DFT results

Task: estimate the mBJ result for TiSiO₄ (Cmmm).
Answer: conduction-band effective mass 1.09 m₀

Q: What does SCAN give for Ba₃Ga₂O₆ (I4/mmm)?
A: The conduction-band effective mass is 0.37 m₀.

Q: What does PBEsol+D3(BJ) give for Mg2C (Fm-3m) (-1.5% biaxial strain in the (001) plane)?
A: The conduction-band effective mass is 0.25 m₀.

Task: estimate the DFT-PBEsol result for scheelite GdAsO₄.
Answer: conduction-band effective mass 4.25 m₀

Task: estimate the DFT-PBEsol result for MgCd₂Zn₃S₆ (P3m1) (+2% biaxial strain in the (11-20) plane, other dimensions held).
Answer: conduction-band effective mass 0.15 m₀

Task: estimate the DFT-PBEsol result for LiSr2AgO4 (P4/mmm).
Answer: conduction-band effective mass 1.06 m₀

Task: estimate the MS2 result for SbGaO₂Se (P4mm).
Answer: conduction-band effective mass 0.30 m₀

Task: estimate the DFT-PBEsol result for M'-YTaO4 (P2/c).
Answer: conduction-band effective mass 1.63 m₀

Task: estimate the vdW-DF2 result for NaCa₄Ta₃O₁₂ (Im3̄m).
Answer: conduction-band effective mass 0.73 m₀

Task: estimate the r2SCAN+D3(BJ) result for InSiTe₃ (C2/m).
Answer: conduction-band effective mass 0.51 m₀

Q: What does r2SCAN+D3(BJ) give for alpha-N (Pa-3)?
A: The conduction-band effective mass is 1.72 m₀.

Q: What does rev-vdW-DF2 give for AsSe (P2₁/c) (-1% uniaxial strain along [010])?
A: The conduction-band effective mass is 0.54 m₀.

Task: estimate the SCAN result for GeGaSbSe (P3m1).
Answer: conduction-band effective mass 0.17 m₀

Q: What does HISS give for K₅AgO₂Se (P4/mmm) (+2% uniaxial strain along [001], other dimensions held)?
A: The conduction-band effective mass is 0.63 m₀.

Task: estimate the DFT-PBEsol result for GaAl₂N₃ (Amm2).
Answer: conduction-band effective mass 0.26 m₀

Q: What does DFT-r2SCAN give for GeO2 (Pbca)?
A: The conduction-band effective mass is 0.26 m₀.

Q: What does PBEsol+U give for CuBi₃O₆ (P2/m) (remark: doubtful)?
A: The conduction-band effective mass is 1.20 m₀.

Task: estimate the DFT-HSE06 result for chalcopyrite CuAlS₂ (I4̄2d) (+1% biaxial strain in the (001) plane, other dimensions held).
Answer: conduction-band effective mass 0.23 m₀
In experiments on unstrained CuAlS2 (I-42d), the electron mass is 0.12 m_e (single crystal, exciton reflectivity analysis).

Q: What does DFT (LDA) give for C₁₈H₈B₂N₄O₄ (P1̄) (at 3 GPa) (remark: doubtful: the gap is so narrow that the bands may be inverted)?
A: The conduction-band effective mass is 1.88 m₀.

Q: What does r2SCAN+D3(BJ)+SOC give for C₁₀H₆S₂ (P1̄)?
A: The conduction-band effective mass is 1.67 m₀.

Task: estimate the DFT-PBEsol result for Cd₃BeSe₄ (R3m).
Answer: conduction-band effective mass 0.09 m₀

Q: What does mTASK give for AlGaS₂Se (Cmc2₁) (-1.6% biaxial strain in the (010) plane) (remark: doubtful)?
A: The conduction-band effective mass is 0.40 m₀.

Q: What does DFT (LDA) give for MgCu₂SiS₄ (Pmn2₁) (+1.5% biaxial strain in the (100) plane)?
A: The conduction-band effective mass is 0.23 m₀.

Q: What does r2SCAN+D3(BJ) give for ZrTiSnS₆ (R3)?
A: The conduction-band effective mass is 0.77 m₀.

Task: estimate the DFT-HSE06 result for ZnAg₂SiTe₃S (P1).
Answer: conduction-band effective mass 0.15 m₀

Q: What does DFT-HSE06 give for MgIn₂Se₂Te₂ (C2) (-3.6% biaxial strain in the (001) plane)?
A: The conduction-band effective mass is 0.18 m₀.

Task: estimate the MVS result for C₆N₄ (P2₁/c) (+1.6% biaxial strain in the (010) plane, other dimensions held).
Answer: conduction-band effective mass 1.54 m₀

Q: What does DFT-PBEsol give for SrGeBr6 (R-3m)?
A: The conduction-band effective mass is 0.26 m₀.

Q: What does DFT-PBEsol give for Ca2Ge4Se3S3 (P2/m) (on the lattice of Ca2Sn4Se3S3)?
A: The conduction-band effective mass is 0.21 m₀.

Q: What does r2SCAN+D3(BJ) give for HfSn₃S₈ (P3m1) (on the lattice of TiSn3S8)?
A: The conduction-band effective mass is 0.49 m₀.

Task: estimate the DFT-PBEsol result for ordered Hf₀.₇₅Zr₀.₂₅O₂ (P4̄m2) (-3% biaxial strain in the (001) plane, other dimensions held).
Answer: conduction-band effective mass 0.98 m₀

Q: What does TM give for NaIrS2 (P-3m1)?
A: The conduction-band effective mass is 0.39 m₀.